## Zn2SnO4 (P4122), Ba on Sn's site
DFT (r2SCAN) results
on-site magnetic moment of Ba in the -1 charge state, integrated over the PAW sphere: 0.06 μ_B